Calculated properties

PW6B95-D3(BJ)//ωB97X-D3(BJ) gives the reactant-side complex (gas-phase ligand exchange, TiH3F + BH3 → TiH4 + BH2F) (singlet) (remark: not checked against measurements) an enthalpy change from the free reactants at 298 K of -241.1 kJ mol⁻¹. PBEsol ΔSCF on r2SCAN+rVV10 geometries gives a C atom (in C3H8O2V; bonded to 3 H and C; one of 2 alike) of the adsorbed product of the step O-VO(OiPr)2* → O-VHO(OiPr)* + Me2C=O (earlier: VO(OiPr)3 binds at O-H and loses OiPr as iPrOH) on α-cristobalite SiO2(101) surface with 4.9 single silanol groups per nm² (coverage 0.61 per nm²) (remark: not checked against measurements; the product may have lower forms) a core-level C 1s binding-energy shift (relative to C bonded to 3 H and C in gaseous VO(OiPr)3) of -0.08 eV. GGA-PBEsol gives the band of the bend of OH bonded to two Hf (mixed with the antisymmetric Hf-O stretch of O bonded to two Hf; the 4th highest in wavenumber of 4 such; one mode per cell) at the reacting site after the step O-H* + Hf(OMe)4 → O-Hf(OMe)3* + MeOH on hydroxylated m-HfO2(-111) surface (OH coverage: 2.3 nm⁻² terminal, 2.3 nm⁻² bridging) (1.3 nm² cell) (remark: such values missed their lab check in r2SCAN+rVV10; the product may have lower forms) a wave number (harmonic) of 818 1/cm. r2SCAN + T-matrix and Boltzmann transport predicts that the Au_Zn defect in wurtzite ZnO (P63mc) (charge +1, Au relaxed off the site, no free-carrier scattering, 1e20 defects/cm³) (remark: this method missed its lab check on dopants that give free carriers; the defect's scattering is probably a little low; the longest shear waves are probably too slow; sensitive to a small gap between the defect's levels) has an average inverse phonon lifetime due to defects at 0.5 THz of 0.081 ns⁻¹ and an average inverse phonon lifetime due to defects at 1 THz of 1.7 ns⁻¹. r2SCAN meta-GGA gives an O atom (bonded to 2 In and 2 Ga; 3.74 Å from the defect) at an O vacancy (charge +2; the missing O was bonded to 3 In and 1 Ga; nearest metals In at 2.3 Å, In at 2.3 Å, Ga at 2.5 Å, In at 2.9 Å and Ga at 3.6 Å) in amorphous indium gallium oxide with an atomic In:Ga ratio of 1:2 (remark: not checked against measurements; a learned potential made the glass; includes a lasting rearrangement of the glass; without the cell's charged background, about 0.2 eV higher per unit of positive charge; with the core hole its sign may differ) an initial-state O 1s core-level shift (CLS) from the mean O binding energy in the defect-free film of 0.61 eV and an initial-state contribution to the O 1s binding energy shift, referenced to the same atom with no defect present of 0.23 eV. LAK on r2SCAN geometries gives an O atom (bonded to 1 Ga and 3 Zn; 3.32 Å from the defect) at interstitial H (charge +1; as a hydroxyl; nearest metals Ga at 2.4 Å, Zn at 2.4 Å, Zn at 2.5 Å, Ga at 2.6 Å and Zn at 2.7 Å) in amorphous gallium zinc oxide with an atomic Ga:Zn ratio of 1:5 (remark: such values missed their lab check; a learned potential made the glass) a ¹⁷O quadrupole coupling constant (C_Q) of 3.58 MHz. GGA-PBEsol gives substitutional Al at the N site in an amorphous ZrO2 stack between TiN(001) electrodes with 5.2 extra O/nm² (1.8 Å from the electrode's outer plane at interface 1, at a site bonded to 5 Ti, 8.6×10¹³ per cm²) (remark: one site in one model; the defect moves or rebonds away from this site; includes another atom's leaving its site) a Bader charge of the Al atom of 2.53 e. GGA-PBEsol gives the band of the N-H stretch of NH bonded to two Si (5 modes per cell) at the reacting site before the step N-H* + HfCl4 → N-HfCl3* + HCl on β-Si3N4(10-10) with 4.5 NH2/nm² and 4.5 NH/nm² (1.3 nm² cell) (remark: not checked against measurements) an infrared intensity I⊥ (per cell, field perpendicular to the surface plane) of 16 km/mol. HISS gives As_Si–H_i in 4H-SiC (on the hexagonal site of Si, net spin 0 μB at charge +2 and 1 μB at charge +1, in a metastable form at charge +1) (remark: one charge is never the lowest (negative U); the pair isn't bound at some charges) a ΔQ in the one-dimensional configuration coordinate diagram (+2/+1) of 1.70 amu^½ Å and a largest single-atom relaxation between charge states +2 and +1 of 1.10 Å. harmonic transition-state theory on RPBE//rev-vdW-DF2 gives the reaction CH3CH2I* → CH3CHI* + H* on Mo(110) precovered with 1.7 C6H6 per nm² (1.75 nm² cell) (remark: only an estimate, as no saddle converged; may be too fast, as any rise to the separated fragments isn't counted; a reactant or product has no intact minimum; further bonds break past the saddle) a log10(k1/s⁻¹), forward step, T = 200 °C of 5.1, a log10(k1/s⁻¹), forward step, T = 300 °C of 6.2 and a log10(k1/s⁻¹), forward step, T = 400 °C of 7.0. PBEsol on r2SCAN+rVV10 geometries predicts that the CoSi2(001)/Pca2_1-Hf0.5Zr0.5O2(001)/CoSi2(001) junction in short circuit with Si termination of both electrodes (8 cation planes thick, ordered alloy, fluorite-type CoSi2 strained to fit the film, abrupt single-domain model, polarization counted from cubic fluorite, with 1/2 N added for each outermost cation at its top interface, polarized away from the top interface) (remark: not checked against measurements; the electrode is strained by up to 5.1%) has a through-thickness electric field in the film (positive along P, negative against it) of 1.6 MV/cm. HSE06 (partly with r2SCAN force constants) + T-matrix and Boltzmann transport gives the Si_Te defect in zinc-blende ZnTe (charge -2, no free-carrier scattering, 1e20 defects/cm³) (remark: the same calculation in r2SCAN missed its lab check on dopants that give free carriers; the change in the bonds probably reaches beyond the atoms calculated) a ⟨τph-def⁻¹⟩ at 0.5 THz (mass difference only) of 0.052 ns⁻¹, a ⟨τph-def⁻¹⟩ at 1 THz (mass difference only) of 0.94 ns⁻¹, a ⟨τph-def⁻¹⟩ at 1.5 THz (mass difference only) of 7.2 ns⁻¹ and a ⟨τph-def⁻¹⟩ at 2 THz (mass difference only) of 27 ns⁻¹. ωB97X-D3(BJ) predicts that the gas-phase abstraction reaction of Ga(CH3)3 with CF3 to give Ga(CH2)(CH3)2 and CHF3 has a Hirshfeld charge of Ga in the first product of 0.49 e, a C–H internuclear separation for the new bond in the second-listed product of 1.10 Å, a Mayer bond index for the C-H bond formed in the second product of 0.99 and a Hirshfeld atomic charge of C in the second reaction product of 0.21 e. r2SCAN ΔSCF on r2SCAN+rVV10 geometries predicts that an N atom (bonded to 2 C and Ti, and to Si of the surface) of intact adsorbed Ti(NMe2)4 on Si(100)-(2×1), with one F on each dimer atom (coverage 0.85 per nm²) (remark: its lab check passed, but had no case like this; partly dissociated, with a bond stretched by over 18%; at best metastable, as a reacted form is lower) has an EB(N 1s) (adsorbate-free surface E_vac = 0, calibrated to one experimental line) of 404.92 eV. TASK on r2SCAN geometries predicts that β-Ga2O3 (C2/m) with Re on 4.17% of the Ga sites (1.6×10²¹ cm⁻³) (periodic array of neutral dopants, site beside 6 O, at the undoped r2SCAN lattice, site symmetry m, no spin-orbit coupling) (remark: not checked against measurements; dopant states pin the Fermi level, so the carrier count is an estimate) has a band centre of the lowest spin-minority Re d band within the conduction band, measured from the valence band maximum of 4.25 eV, a low-energy edge of the first minority-spin rhenium d level in the conduction band, referenced to the valence band top of 4.18 eV, a minority-spin lowest Re d band top in the conduction band, referenced to the valence band maximum of 4.29 eV, a filling of the lowest minority-spin Re d level in the conduction band of 97 % and a fraction on Re of the lowest Re d level in the minority-spin conduction band of 83 %. optB88-vdW//rev-vdW-DF2 predicts that Rh(cyclo[CH2CHCHCHCHCH])(MeCp) adsorbed on Rh(100) (remark: the same calculation in rev-vdW-DF2 missed its lab check; a bond is so stretched that an adsorbate may be little more than its pieces) has a formation energy referenced to solid Rh and gas-phase CH4 and H2 of 8.89 eV. ωB97M-V/SMD//B3LYP-D4 with 12 explicit outer waters predicts that the complexation equilibrium [Co(H2O)6]²⁺ + C6H8N3O2⁻ ⇌ [Co(C6H8N3O2)(H2O)3]⁺ + 3 H2O in water (ligand, in any protonation state: L-histidinate) (remark: this method missed its lab check; the method's mean absolute error on like measurements is 2.5 log units) has a log10 of the stability constant at 25 °C of 12.0 and a standard free energy of reaction (ΔG°_r, 25 °C) of -68.6 kJ mol⁻¹. HSE06 hybrid DFT predicts that Al_In–N_O in cubic In2O3 (charge 0, spin 1/2, on the In site with 6 O at a mean 2.18 Å, about C1 symmetry, nucleus: In with 1 N at 2.16 Å and 5 O at 2.16 to 2.24 Å, 2.16 Å from the atom with the most spin) (remark: the isotropic part lacks core polarization) has an isotropic hyperfine coupling constant a_iso for ¹¹⁵In of -202 MHz and an axial hyperfine parameter b for indium-115 (with A∥ = a + 2b) of -1.67 MHz. PBEsol on rescaled r2SCAN geometries predicts that an excess fluorine atom in a-TaC (in one cell, at the highest saddle of the easiest endless path, with nearby atoms Ta 1.97, Ta 2.12, C 2.15 Å away, without zero-point energy) (remark: not checked against measurements; an unconverged hop may be higher; for H in metallic glasses such barriers are mostly above the measured ones; a learned potential made the glass) has an activation energy of permeability (per atom, from F2 gas) of -0.01 eV. r2SCAN meta-GGA gives the Co_Sr defect in cubic perovskite SrTiO3 a number of unpaired electrons (q = +3) of 2, a number of unpaired electrons (q = 0) of 3, a number of unpaired electrons (q = -1) of 2, a m_loc(Co), q = +3, PAW-sphere projection of 1.31 μ_B, a m_loc(Co), q = 0, PAW-sphere projection of 2.63 μ_B and a m_loc(Co), q = -1, PAW-sphere projection of 2.08 μ_B. r2SCAN meta-GGA gives InGaZnO4 (R3m) containing 3.1×10²¹ cm⁻³ of Sb_Zn defects (25% of Zn sites) (crystal with Ga and Zn in separate layers, periodic array of neutral dopants, at the undoped r2SCAN lattice, site symmetry 1, no spin-orbit coupling) (remark: not checked against measurements; the host is distorted throughout the cell; another form is close in energy, and other methods may prefer it) a shift with doping of the lowest-lying state of the split conduction band minimum (CBM) of -1.492 eV, a lowest-sublevel spectral weight of the split conduction band minimum (CBM) of 35 %, a change in energy on doping of the second-lowest level arising from the conduction band edge splitting of 0.769 eV and a spectral weight of the second-lowest level of the split conduction band edge of 56 %. PBE0-D3(BJ)//ωB97X-D3(BJ) gives the gas-phase dissociative electron attachment e⁻ + MgCp(CF3) → Mg(CF3)⁻ + Cp (remark: not checked against measurements) a 0 K thermochemical threshold energy of 2.02 eV. r2SCAN+rVV10 gives the band of the Hf-Cl stretch of Cl bonded to Hf (mixed with the motion of the slab's own bonds; 2 modes per cell) at the reacting site before the step HfCl3* → HfCl2* + Cl* (earlier: HfCl4 dissociates at its bond to Cl) on bare α-Al2O3(0001) (1.4 nm² cell) (remark: other bonds also changed, which the equation doesn't show; less sure, as it couples to atoms that were held) a contribution of the assigned motion to the band of 42 %. rev-vdW-DF2//r2SCAN+rVV10 predicts that the reaction Ga(NH3)* + 3 F* → Ga vacancy + GaF3(NH3)(g) at a top Ga atom (originally bonded to 5 F) on GaF3 in amorphous form (1.39 nm² cell) (remark: not checked against measurements; one site of one small amorphous model) has an etch product desorption energy of 2.39 eV.